First-principles data

Mg-doped Σ19(331)[1-10] symmetric tilt GB of fcc Al, Al substitutional site, 3.9 Å off the boundary plane, 1 solute/0.87 nm² | DFT (r2SCAN) (remark: this method missed its lab check) | segregation energy from substitutional solution in bulk aluminum (negative when the solute is bound): 0.01 eV